DFT (PBEsol) gives K4PbF6 in R-3c a lattice constant a of 10.65 Å and a lattice constant c of 13.06 Å.
r2SCAN meta-GGA gives Cl at the S position in a sheet of MoSSe (1 out of 12) a lattice constant a of 3.266 Å, a height between the outermost atoms of 3.291 Å, a mean distance from the doped site to its 3 nearest neighbours of 2.510 Å and a change in area per atom of 0.978 %.
r2SCAN meta-GGA predicts that Sn substituting for Al (site 4 of 4) in WMoPtAl9 in P312 (1 in 27) has a lattice constant a of 4.956 Å, a lattice constant c of 8.651 Å, a mean distance from the doped site to its 12 nearest neighbours of 2.828 Å and a change in volume per atom of 1.710 %.
r2SCAN meta-GGA gives Zr at the Sc position (next to 5 As and 1 Te) in Sc4As3Te in Cmmm (1 out of 16) a lattice constant a of 7.902 Å, a lattice constant b of 11.16 Å, a lattice constant c of 3.928 Å, a mean distance from the doped site to its 6 nearest neighbours of 2.792 Å and a change in volume per atom of -0.110 %.
r2SCAN meta-GGA gives Sb at the Te position (next to 3 Cd and 1 Zn) in Cd4ZnTe5 in I-4 (1 out of 15) a lattice constant a of 10.24 Å, a lattice constant c of 6.428 Å, a mean distance from the doped site to its 4 nearest neighbours of 2.723 Å and a change in volume per atom of -0.209 %.
r2SCAN meta-GGA gives NaGeP in P3m1 a lattice constant a of 3.637 Å and a lattice constant c of 5.686 Å.
r2SCAN meta-GGA gives Fe2PdAl2B2 in Cmmm a lattice constant a of 2.905 Å, a lattice constant b of 17.61 Å, a lattice constant c of 2.887 Å, a density of 6.606 g/cm³, a mean distance to the nearest neighbour of 2.135 Å and a shortest distance between two atoms of 1.747 Å.
r2SCAN meta-GGA gives Ca2LaYGa4Si2Ge2 in C2/m (remark: doubtful) a lattice constant a of 19.48 Å and a mean distance from Si to its 3 nearest neighbours of 2.430 Å.
r2SCAN meta-GGA predicts that Cd at the Cu position in CuInGe2O6 in R3 (1 out of 4) has a lattice constant a of 5.205 Å, a lattice constant c of 13.28 Å, a mean distance from the doped site to its 3 nearest neighbours of 2.181 Å and a change in volume per atom of 2.546 %.
r2SCAN meta-GGA gives cubic SrGeO3 a lattice constant a of 3.803 Å.
r2SCAN meta-GGA gives Cd at the In position (site 3 of 4) in In2AlP3 in P3m1 (1 out of 16) a lattice constant a of 4.063 Å, a lattice constant c of 20.06 Å, a mean distance from the doped site to its 4 nearest neighbours of 2.528 Å and a change in volume per atom of -0.135 %.
r2SCAN meta-GGA gives HfRhCuZn in F222 a lattice constant a of 5.620 Å, a lattice constant b of 5.622 Å, a lattice constant c of 7.497 Å, a density of 11.51 g/cm³, a mean distance to the nearest neighbour of 2.732 Å and a mean distance from Hf to its 12 nearest neighbours of 2.758 Å.
r2SCAN meta-GGA predicts that RbCaVCl6 in P312 has a lattice constant a of 6.723 Å and a lattice constant c of 7.132 Å.
r2SCAN meta-GGA gives Ga at the Al position in V2Ir3Al in P4/mmm (1 out of 4) a lattice constant a of 2.798 Å, a lattice constant c of 10.44 Å, a mean distance from the doped site to its 12 nearest neighbours of 2.670 Å and a change in volume per atom of 0.230 %.
r2SCAN+rVV10 predicts that Mo4SSe2Te5 in Cm has a lattice constant a of 28.24 Å, a lattice constant b of 3.433 Å and a lattice constant c of 5.941 Å.
r2SCAN meta-GGA predicts that Cd5Hg2Se7 in P1 has a lattice constant a of 4.353 Å, a lattice constant b of 9.706 Å and a lattice constant c of 10.64 Å.
HSE06 hybrid DFT gives Te substituting for S in GeS2 in I-42d (1 in 32) a lattice constant a of 5.769 Å, a lattice constant c of 9.047 Å, a mean distance from the doped site to its 2 nearest neighbours of 2.537 Å and a change in volume per atom of 1.676 %.
r2SCAN meta-GGA gives Si at the Ge position in Hf3GeCN in P-3m1 (1 out of 6) a lattice constant a of 3.250 Å, a lattice constant c of 18.73 Å, a mean distance from the doped site to its 6 nearest neighbours of 2.802 Å and a change in volume per atom of -0.263 %.
r2SCAN meta-GGA predicts that Au at the Mg position (site 5 of 7) in Mg14ZrAl in Amm2 (1 out of 28) has a lattice constant a of 10.07 Å, a lattice constant b of 6.163 Å, a lattice constant c of 11.05 Å, a mean distance from the doped site to its 12 nearest neighbours of 3.066 Å and a change in volume per atom of -2.245 %.
r2SCAN meta-GGA gives Mn at the Rh position in TiRhPtZn in I-4m2 (with 12.5% manganese) a lattice constant a of 4.021 Å, a lattice constant c of 7.086 Å, a mean distance from the doped site to its 12 nearest neighbours of 2.746 Å and a change in volume per atom of 0.326 %.
r2SCAN meta-GGA gives Zr at the Ca position (6-fold site) in Ca4IrO6 in R-3c (1 out of 16) a lattice constant a of 9.343 Å, a lattice constant c of 11.15 Å, a mean distance from the doped site to its 6 nearest neighbours of 2.137 Å and a change in volume per atom of -0.412 %.
DFT (PBEsol) predicts that S at the Se position in NaGdSe2 in R-3m (with 7.14% sulfur) has a lattice constant a of 4.121 Å, a lattice constant c of 20.56 Å, a mean distance from the doped site to its 6 nearest neighbours of 2.886 Å and a change in volume per atom of -0.823 %.
r2SCAN meta-GGA predicts that Zr substituting for La (3-fold site) in La7Pt2Te2 in Imm2 (1 in 21) has a lattice constant a of 4.126 Å, a lattice constant b of 16.84 Å, a lattice constant c of 10.04 Å, a mean distance from the doped site to its 3 nearest neighbours of 3.148 Å and a change in volume per atom of -1.210 %.
r2SCAN meta-GGA gives Ge at the Al position in Fr2TlAlF6 in Fm-3m (1 out of 4) a lattice constant a of 9.203 Å, a mean distance from the doped site to its 6 nearest neighbours of 1.964 Å and a change in volume per atom of 2.251 %.